First-principles data

- zirconium(IV) silicate (ZrSiO4) (P6_3mc, #186): rigid-ion Morse (force field) frequency of the lowest Γ-point optical mode (negative values denote imaginary frequencies) 13.67 cm^-1